## reaction Ru(hfac)2(CO)2* → Ru(hfac)(CO)2* + hfac* on Ru(0001) precovered with 5.0 H per nm², 1.59 nm² cell, hfac: hexafluoroacetylacetonate
harmonic transition-state theory on rev-vdW-DF2 results
remark: this method missed its lab check on clean surfaces' barriers; the search may have missed a lower arrangement of the layer; any barrier to entering the layer is left out; DFT didn't follow the whole path; may be too fast, as any rise to the separated fragments isn't counted
log10 of the reaction probability per collision from the gas (300 °C, if the layer doesn't block it): 0.0